In3NAs2 (P3m1), (11-20) surface, 8.1 Å film; GGA-PBEsol; ionization potential (IP) 5.05 eV
TiRu2NbO8 (Cmmm), neutral V_O defect (next to 1 Nb, 1 Ru and 1 Ti), calculated in a cell of 24 atoms; HSE; net magnetic moment of the simulation cell (spin only) 6 μB; highest spin magnetic moment among all atomic sites 1.677 μB
ScTaAl2 (Pmn2_1); BLYP (remark: doubtful: it includes the strain energy of another functional's geometry); formation energy -0.22 eV per atom
ThRu2Ge2 (I4/mmm), (1 0 0) surface, 6.4 Å thick; r²SCAN; surface energy σ 2.03 J/m^2
CdHgSTe (P3m1); r²SCAN; average volume per atom 30.4 Å^3/atom
RuCoSi2 (P2_1); GGA-PBE; net magnetization 0.23 μB/atom
PdPtTe2 (P-3m1), (11-20) surface, 10.5 Å film; WC; work function φ 4.68 eV
IrGa3 (P4_2/mnm); GGA-PBEsol; average volume per atom 17.4 Å^3/atom
tantalum monoboride (Fm-3m), (0 0 1) surface, 13.8 Å thick; PET-OMat-S (machine-learned potential); surface energy σ 2.06 J/m^2
InGaSc2O6 (Cm); GGA-PBE; hole effective mass (harmonic mean over directions) 4.211 m_0
GeSiO4 (C222_1), (1 1 0) surface, 15.2 Å thick; GGA-PBE; ionization potential (IP) 8.22 eV
layered hexagonal aluminum nitride (P6_3/mmc), Ga_Al defect, 1 out of 16; GGA-PBEsol; a 3.302 angstrom; lattice constant c 4.173 angstrom; average bond length at the dopant site (5 nearest neighbors) 2.018 angstrom; relative change in mean atomic volume 0.863 %